GeSb$_3$Se$_6$ (space group P1), indium-on-antimony substitution (site 2 of 3), sublattice concentration 1/9 by rVV10 (remark: doubtful: the cells may differ in a second way, such as a distortion that only some of them made, so their differences needn't come from the stated change) -> N(E) within ~0.4 eV of E$_F$ 0.321 states/eV per atom
Zr$_7$As$_4$ (space group P$\bar{1}$), neutral arsenic vacancy (site 3 of 4), 44 atoms per supercell by DFT (r2SCAN) -> N(E) within ~0.4 eV of E$_F$ 0.678 states/eV per atom
L12 Fe$_3$Ge, zirconium-on-iron substitution, doped with 16.7% zirconium by DFT (LDA) -> N(E) within ~0.4 eV of E$_F$ 0.864 states/eV per atom, spin polarization near the Fermi level 3.07 %, net spin magnetic moment per cell 3.905 μB, maximum atom-resolved spin moment 2.422 μB
MgMnSn (space group P4/nmm), zinc-on-magnesium substitution, sublattice concentration 1/8 by GAM -> N(E) within ~0.4 eV of E$_F$ 0.573 states/eV per atom, spin polarization near the Fermi level -38.54 %, net spin magnetic moment per cell 30.01 μB, maximum atom-resolved spin moment 3.799 μB
NbRhPtPd (space group I-4m2), neutral Rh vacancy, 32-atom cell by hybrid DFT (HSE06) -> N(E) within ~0.4 eV of E$_F$ 0.451 states/eV per atom
Co$_2$NiCuAl$_4$ (space group Pmm2), palladium-on-cobalt substitution (site 2 of 2), sublattice concentration 1/8 by r2SCAN+SOC -> N(E) within ~0.4 eV of E$_F$ 0.388 states/eV per atom
Ga$_2$Al$_4$N$_5$As (space group Cm), carbon-on-nitrogen substitution (site 2 of 5), sublattice concentration 1/10 by hybrid DFT (HSE06) -> N(E) within ~0.4 eV of E$_F$ 0.017 states/eV per atom
Fe$_6$GeGa (space group P$\bar{6}$m2) by hybrid DFT (HSE06) -> N(E) within ~0.4 eV of E$_F$ 0.371 states/eV per atom, spin polarization near the Fermi level -30.56 %, maximum atom-resolved spin moment 3.103 μB